DFT results

Within r2SCAN+SOC, Cu3 Ru1 (P-6m2) is found to have a ΔH_f of 0.18 eV/atom.
Within PBEsol, V6PtNi (Pm-3) is found to have a ΔH_f of -0.31 eV/atom.
Nb1 S4 W1 (Amm2) was studied in vdW-DF-cx, where its ΔH_f equals -1.14 eV/atom.
La2 Nb1 O8 V1 (I-4m2) was studied in rSCAN (remark: doubtful: it includes the strain energy of another functional's geometry), where its ΔH_f equals -3.38 eV/atom.